DFT results

When the gas-phase reaction Ni(vtms)(CO)3 → Ni(CO)3 + SiMe3(vinyl) (vtms: vinyltrimethylsilane) is calculated with ωB97M-V//PBE0-D3(BJ) (remark: this method missed its lab check; unsure, as CCSD(T) disagrees), the bond dissociation enthalpy at 298 K is 72.1 kJ mol⁻¹, the Δ_rG (298 K, 1 bar) is 19 kJ mol⁻¹, the Δ_rG (500 K, 1 bar) is -20 kJ mol⁻¹ and the Δ_rG (700 K, 1 bar) is -58 kJ mol⁻¹.